compound; symmetry; case; theory; result
Ruddlesden-Popper SrGd2Al2O7; -; neutral Gd antisite on the Sr site (Gd_Sr), calculated in a cell of 48 atoms; PBEsol; "mean outward shift of the defect site's first shell of neighbours -0.058 Å; largest shift of a host atom 0.127 Å"
CdZnO2 (100); Pna21; 14.7 Å thick film; optPBE-vdW; electron affinity 5.28 eV
α-PbO2-type GeO2; -; B substitutional on Ge (B_Ge), 1/8 substitution; r²SCAN; substitution energy 2.29 eV
Cu3Ag3Sn2Sb2; Pm; -; r²SCAN; volume 19.6 Å³ per atom